First-principles data

crystal & theory & remark & electronic dielectric constant & static dielectric constant \\
\hline
amorphous Si42N32H26 at 2.024 g/cm³ & r2SCAN+rVV10 & a learned potential made the glass & 4.72 & 7.48 \\
amorphous SiO$_2$-B$_2$O$_3$-ZnO-CaO (16.2 mol% ZnO, 15.6 mol% B$_2$O$_3$ and 5.8 mol% CaO, balance SiO$_2$) & r2SCAN+rVV10 & a learned potential made the glass & 2.26 & 4.63 \\
amorphous Li$_2$O-SiO$_2$-B$_2$O$_3$-Al$_2$O$_3$ (26.9 mol% Li$_2$O, 20.8 mol% B$_2$O$_3$ and 6.2 mol% Al$_2$O$_3$, balance SiO$_2$) & r2SCAN+rVV10 & a learned potential made the glass & 2.35 & 6.11 \\
amorphous Ta$_2$O$_5$-Al$_2$O$_3$ (32 mol% Al$_2$O$_3$, balance Ta$_2$O$_5$) & r2SCAN+rVV10 & a learned potential made the glass & 3.85 & 15.9 \\